DFT results

compound; system; method; remark; share of surface-reflected electrons that conserve k∥; interband reflection fraction for electrons
Al termination of θ-CuAl2(100) at an adsorbate coverage of one C atom per simulation cell; cleaved so that the top layer lies 1.09 Å above the next layer, (Al), surface cell of 115 Å²; DFT-r2SCAN; "not checked against measurements; the bare face reconstructs in this cell; includes a change of the whole surface's reconstruction"; 0.58; 0.35
ScAl(110) surface, CsCl prototype, beneath a thin SiO2 film quenched from the melt; layer areal density 40 atoms/nm², average of 2 samples, 128 Å² in-plane cell; DFT-r2SCAN; "not checked against measurements; a learned potential made the layer; the bare face reconstructs in this cell"; 0.67; 0.19
C54 TiSi2(001) roughened by a half-monolayer strip of its own atoms between two straight steps; steps about 12.4 Å apart, 118 Å² surface cell, with a the shortest axis and c the longest; DFT-r2SCAN; "not checked against measurements; the bare face reconstructs in this cell"; 0.33; 0.43
hcp Ru(10-10) with one surface Ru vacancy per cell; as-cut d_12 = 0.78 Å, 92 Å² surface cell; DFT-r2SCAN; not checked against measurements; 0.61; 0.49
Al-terminated L12 Al3Sc(100) with 8.2 O atoms per nm², deposited at random and annealed; mean of 2 samples, 134 Å² surface cell; DFT-r2SCAN; not checked against measurements; 0.33; 0.35
MnP-type NiSi(010) with 4.4 O atoms per nm², deposited at random and annealed; mean of 2 samples, 114 Å² surface cell; DFT-r2SCAN; not checked against measurements; 0.38; 0.59
face-centred cubic copper (110) surface carrying one tantalum adatom per surface cell; surface cell area 108 Å²; DFT-r2SCAN; not checked against measurements; 0.37; 0.00
L12 Al3Lu(111) with a flat, clean surface; surface cell area 120 Å²; DFT-r2SCAN; not checked against measurements; 1; 0.31
Si-terminated fluorite CoSi2(111) with one adsorbed C atom per cell; cut with its top layer 0.77 Å above the next (Co) layer, 147 Å² surface cell; DFT-r2SCAN; not checked against measurements; 0.71; 0.49
bcc Mo(111) with one adsorbed H atom per cell; 155 Å² surface cell; DFT-r2SCAN; not checked against measurements; 0.92; 0.47
Al-terminated CsCl-type RuAl(100) roughened by a half-monolayer strip of its own atoms between two straight steps; step edges separated by terraces of approximately 14.9 Å, cell area in the surface plane 89 Å²; DFT-r2SCAN; not checked against measurements; 0.47; 0.17
bcc molybdenum (211) surface beneath a thin Si3N4 film quenched from the melt; layer areal density 48 atoms/nm², average of 2 samples, 146 Å² in-plane cell; DFT-r2SCAN; "not checked against measurements; a learned potential made the layer"; 0.32; 0.43
IrAl(110) in the CsCl structure with 4.0 × 10^14 O atoms/cm², deposited at random and then annealed; arithmetic mean, n = 2 samples, simulation cell 101 Å² in area; DFT-r2SCAN; "not checked against measurements; a wider cell would probably scatter more"; 0.76; 0.12
Al-terminated CsCl-type NiAl(100) with 7.6 O atoms per nm², deposited at random and annealed; mean of 2 samples, 131 Å² surface cell; DFT-r2SCAN; not checked against measurements; 0.26; 0.16
Si-terminated fluorite NiSi2(111) roughened by 0.5 monolayer of its own atoms on random lattice sites; mean of 2 samples, cut with its top layer 0.78 Å above the next (Ni) layer, 151 Å² surface cell; DFT-r2SCAN; not checked against measurements; 0.60; 0.35
L12 Al3Zr(111) under a thin melt-quenched Al2O3 layer; layer of 52 atoms per nm², mean of 2 samples, 116 Å² surface cell; DFT-r2SCAN; "not checked against measurements; a learned potential made the layer; a wider cell would probably scatter more"; 0.49; 0.22
D513 Ni2Al3(11-20) with one adsorbed N atom per cell; surface cell area 135 Å²; DFT-r2SCAN; not checked against measurements; 0.74; 0.26
hcp Ru(11-20) under a thin melt-quenched SiO2 layer deposited with about 4 extra O atoms per nm²; layer areal density 41 atoms/nm², average of 2 samples, 80 Å² in-plane cell; DFT-r2SCAN; "not checked against measurements; a learned potential made the layer"; 0.52; 0.52
MnP-type RhSi(010) roughened by 0.5 monolayer of its own atoms on random lattice sites; mean of 2 samples, 142 Å² surface cell; DFT-r2SCAN; not checked against measurements; 0.70; 0.52
fcc iridium (100) surface with 14.4 oxygen atoms per square nanometer, deposited at random sites and annealed; arithmetic mean, n = 2 samples, simulation cell 118 Å² in area; DFT-r2SCAN; not checked against measurements; 0.27; 0.45
fcc Rh(111) with one adsorbed Ta atom per cell; 100 Å² surface cell; DFT-r2SCAN; not checked against measurements; 0.58; 0.41
fluorite-structured PtAl2(110) with one hydrogen adatom in each surface cell; surface cell area 148 Å²; DFT-r2SCAN; not checked against measurements; 0.85; 0.26
L10 TiAl(111) roughened by 0.5 monolayer of its own atoms on random lattice sites; arithmetic mean, n = 2 samples, simulation cell 111 Å² in area; DFT-r2SCAN; "not checked against measurements; a lower electronic state was found but not used"; 0.25; 0.07
CsCl-type RuAl(110) with a thin Ru capping layer generated by the melt-quench method; layer areal density 32 atoms/nm², average of 2 samples, 101 Å² in-plane cell; DFT-r2SCAN; "not checked against measurements; a learned potential made the layer; so thin a layer can crystallize, which makes the result depend on the cell"; 0.67; 0.41
fcc Cu(111) under a monolayer of hexagonal BN; 89 Å² surface cell; DFT-r2SCAN; "not checked against measurements; the layer has no moiré or disorder to scatter from"; 1; 0.00
D019 Al3Y(0001) with 8.0 O atoms per nm², deposited at random and annealed; arithmetic mean, n = 2 samples, simulation cell 137 Å² in area; DFT-r2SCAN; not checked against measurements; 0.45; 0.42
Al-terminated C2/m CuAl(001) roughened by 0.5 monolayer of its own atoms on random lattice sites; mean of 2 samples, cut with its top layer 0.22 Å above the next (Al) layer, termination variant 1, 146 Å² surface cell, cell with β = 125°; DFT-r2SCAN; "not checked against measurements; the bare face reconstructs in this cell"; 0.27; 0.60
bcc W(100) with 8.1 H atoms per nm², deposited at random and annealed; mean of 2 samples, 161 Å² surface cell; DFT-r2SCAN; "not checked against measurements; the bare face reconstructs in this cell"; 0.59; 0.40
hcp Ru(10-11) under a thin melt-quenched Al2O3 layer; layer of 52 atoms per nm², mean of 2 samples, cut with its top layer 0.34 Å above the next, 105 Å² surface cell; DFT-r2SCAN; "not checked against measurements; a learned potential made the layer"; 0.49; 0.63
ScAl(110), CsCl structure type, smooth bare surface; surface cell area 128 Å²; DFT-r2SCAN; "not checked against measurements; the bare face reconstructs in this cell"; 0.94; 0.00
L12 Al3Zr(111) roughened by a half-monolayer strip of its own atoms between two straight steps; steps about 15.0 Å apart, 174 Å² surface cell; DFT-r2SCAN; not checked against measurements; 0.51; 0.23
L12 Al3Li(111) under a thin melt-quenched SiO2 layer; layer areal density 38 atoms/nm², average of 2 samples, 111 Å² in-plane cell; DFT-r2SCAN; "not checked against measurements; a learned potential made the layer"; 0.36; 0.51